Calculated properties

Within r2SCAN, Cl substituting for Si at the Σ9 (221)[1-10] symmetric tilt grain boundary in fluorite CoSi2 (substituting for Si 0.2 Å from the boundary plane, one solute atom per 1.27 nm²) (remark: not checked against measurements) is found to have a segregation energy from a substitutional site in bulk CoSi2 (negative if bound) of -1.11 eV.
Within r2SCAN, P substituting for Co at the coincidence interface of Si-terminated CoSi2(111) with N-terminated WC-type TaN(0001) (substituting for Co 1.5 Å from the interface plane, one solute atom per 0.86 nm², matched at 7:12 surface cells, rotated by 10.9°, TaN strained by -2.2% and -2.2%) (remark: not checked against measurements; an idealized interface, with no sites tried inside the TaN; a lower structure may exist; the clean interface may be only metastable) is found to have a segregation energy from a substitutional site in bulk CoSi2 (negative if bound) of 0.06 eV.